First-principles data

Crystal	Symmetry	Case	Functional	Total magnetic moment per cell [Bohr magnetons]	Maximum local spin moment [Bohr magnetons]
In2V2O7	C2/m, monoclinic	substitutional Pb on the In site (Pb_In), 12.5% Pb	r2SCAN	7	1.189